Simulation summary

Q: What does DFT-r2SCAN give for InPt4Rh4 [No. 139]?
A: The N(E_F) is 1.29 per eV per atom.

Task: estimate the DFT-r2SCAN result for Ca2AgZn16 [R3m].
Answer: N(E_F) 0.29 per eV per atom

Task: estimate the DFT-r2SCAN result for La6Au2N [P21/c].
Answer: N(E_F) 0.85 per eV per atom

Q: What does r2SCAN+rVV10 give for Ni5SiS2 [No. 139]?
A: The N(E_F) is 0.40 per eV per atom.

Q: What does DFT-r2SCAN give for Ni3PtSi4 [Pmm2]?
A: The N(E_F) is 0.25 per eV per atom.

Task: estimate the DFT-r2SCAN result for Zn2Ru [No. 141].
Answer: N(E_F) 0.36 per eV per atom

Task: estimate the DFT-r2SCAN result for Ti3CrGa2C2 [P3m1].
Answer: N(E_F) 0.33 per eV per atom

Task: estimate the DFT-r2SCAN result for ZrPu2Na3S6 [No. 12].
Answer: N(E_F) 0.38 per eV per atom

Q: What does DFT-r2SCAN give for CuPd6Te [No. 12]?
A: The N(E_F) is 0.42 per eV per atom.

Task: estimate the DFT-r2SCAN result for Rh2La2Ca [No. 127].
Answer: N(E_F) 0.47 per eV per atom

Q: What does DFT-r2SCAN give for AgPd4Se [No. 11]?
A: The N(E_F) is 0.72 per eV per atom.

Task: estimate the DFT-r2SCAN result for Al10Fe2Tb [No. 63].
Answer: N(E_F) 0.28 per eV per atom

Q: What does DFT-r2SCAN give for NiHo2As2 [No. 194]?
A: The N(E_F) is 0.22 per eV per atom.

Q: What does DFT-r2SCAN give for In5Ga2Sn4 [P2/m]?
A: The N(E_F) is 0.44 per eV per atom.

Q: What does DFT-r2SCAN give for Pt5Pd3 [No. 123]?
A: The N(E_F) is 1.60 per eV per atom.

Q: What does DFT-r2SCAN give for Cu2YCa [No. 123]?
A: The N(E_F) is 0.72 per eV per atom.

Task: estimate the DFT-r2SCAN result for Ag5Pd6Ca [No. 71].
Answer: N(E_F) 0.36 per eV per atom

Q: What does DFT-r2SCAN give for titanium monosulphide (TiS) [No. 109]?
A: The N(E_F) is 0.051 per eV per atom.

Task: estimate the DFT-r2SCAN result for YMnNi4 [F-43m].
Answer: N(E_F) 0.82 per eV per atom

Q: What does DFT-r2SCAN give for La4CoAu2 [C2/m]?
A: The N(E_F) is 0.89 per eV per atom.

Task: estimate the DFT-r2SCAN result for BiPd9Sc2 [No. 123].
Answer: N(E_F) 0.19 per eV per atom

Task: estimate the DFT-r2SCAN result for Cu5IrZr6 [No. 65].
Answer: N(E_F) 0.85 per eV per atom

Q: What does DFT-r2SCAN give for Co12Sc2B7 [No. 174]?
A: The N(E_F) is 0.70 per eV per atom.

Q: What does DFT-r2SCAN give for MgRh2Bi2 [Pmmn]?
A: The N(E_F) is 0.45 per eV per atom.